DFT results

Calculations on H at a vacancy trap site in iridium in #225 (H at a site neighboring 3 Ir) with RPBE on rescaled r2SCAN geometries yield a binding energy of interstitial hydrogen to the vacancy excluding ZPE (positive for attraction) of 0.88 eV and an energy released when the vacancy captures an interstitial H atom (positive if exothermic, with r²SCAN zero-point correction) of 0.79 eV.
With r2SCAN+rVV10 on rescaled r2SCAN geometries, we obtain for H bound to the B vacancy in tantalum diboride in #191 (hydrogen with 3 Ta and 4 B in its coordination shell) (remark: not checked against measurements; the real crystal is probably full of vacancies, unlike this ideal one) a binding energy of interstitial hydrogen to the vacancy excluding ZPE (positive for attraction) of 1.60 eV and an energy released when the vacancy captures an interstitial H atom (positive if exothermic, with r²SCAN zero-point correction) of 1.61 eV.
Calculations on H bound to the Nb vacancy in niobium(III) nitride in #187 (hydrogen with 2 Nb and 4 N in its coordination shell) with RPBE on rescaled r2SCAN geometries (remark: not checked against measurements) yield a binding energy of interstitial hydrogen to the vacancy excluding ZPE (positive for attraction) of 0.67 eV and an energy released when the vacancy captures an interstitial H atom (positive if exothermic, with r²SCAN zero-point correction) of 0.71 eV.
With r2SCAN+rVV10 on rescaled r2SCAN geometries, we obtain for H bound to the N vacancy in Ti2CN in #141 (H at a site neighboring 6 Ti) (remark: not checked against measurements) a binding energy of interstitial hydrogen to the vacancy excluding ZPE (positive for attraction) of 2.22 eV and an energy released when the vacancy captures an interstitial H atom (positive if exothermic, with r²SCAN zero-point correction) of 2.38 eV.
Calculations on H trapped at a vacancy of Ni in NiSi in Pnma (H next to 1 Ni and 1 Si) with PBEsol on rescaled r2SCAN geometries (remark: not checked against measurements) yield a binding energy of interstitial hydrogen to the vacancy excluding ZPE (positive for attraction) of 0.30 eV and an energy released when the vacancy captures an interstitial H atom (positive if exothermic, with r²SCAN zero-point correction) of 0.28 eV.
Calculations on H bound to the Zr vacancy in zirconium disilicide in #63 (hydrogen with 1 Si and 1 Zr in its coordination shell) with r2SCAN+rVV10 on rescaled r2SCAN geometries (remark: not checked against measurements) yield a binding energy of interstitial hydrogen to the vacancy excluding ZPE (positive for attraction) of 0.48 eV.
With RPBE, we obtain for H at a vacancy trap site in cobalt metal in #225 (ferromagnetic, H with 5 Co neighbors) a binding energy of interstitial hydrogen to the vacancy excluding ZPE (positive for attraction) of 0.24 eV and a vacancy trapping energy of interstitial hydrogen with zero-point correction (positive when trapping is favorable) of 0.26 eV.
With r2SCAN+rVV10 on rescaled r2SCAN geometries, we obtain for H bound to the Ti vacancy in Ti2AlN in #194 (hydrogen with 1 Al and 2 Ti in its coordination shell) (remark: not checked against measurements) a binding energy of interstitial hydrogen to the vacancy excluding ZPE (positive for attraction) of 0.39 eV and an energy released when the vacancy captures an interstitial H atom (positive if exothermic, with r²SCAN zero-point correction) of 0.35 eV.
Calculations on H at a vacancy trap site in metallic silver in #225 (H at a site neighboring 5 Ag) with r2SCAN+rVV10 on rescaled r2SCAN geometries yield a binding energy of interstitial hydrogen to the vacancy excluding ZPE (positive for attraction) of 0.21 eV and an energy released when the vacancy captures an interstitial H atom (positive if exothermic, with r²SCAN zero-point correction) of 0.19 eV.
With r2SCAN+rVV10 on rescaled r2SCAN geometries, we obtain for H bound to the Nb vacancy in niobium subnitride in #162 (hydrogen with 3 Nb and 1 N in its coordination shell) (remark: not checked against measurements) a binding energy of interstitial hydrogen to the vacancy excluding ZPE (positive for attraction) of 0.42 eV and an energy released when the vacancy captures an interstitial H atom (positive if exothermic, with r²SCAN zero-point correction) of 0.37 eV.
With DFT-r2SCAN, we obtain for H bound to the Ti vacancy in titanium monoaluminide in #123 (hydrogen with 3 Ti and 2 Al in its coordination shell) (remark: not checked against measurements; run without spin, though r2SCAN would give the crystal moments) a binding energy of interstitial hydrogen to the vacancy excluding ZPE (positive for attraction) of 0.23 eV and a vacancy trapping energy of interstitial hydrogen with zero-point correction (positive when trapping is favorable) of 0.23 eV.
Calculations on H bound to the Rh vacancy in rhodium aluminide in #221 (hydrogen with 1 Rh and 4 Al in its coordination shell) with r2SCAN+rVV10 on rescaled r2SCAN geometries (remark: not checked against measurements) yield a binding energy of interstitial hydrogen to the vacancy excluding ZPE (positive for attraction) of 0.89 eV and an energy released when the vacancy captures an interstitial H atom (positive if exothermic, with r²SCAN zero-point correction) of 0.87 eV.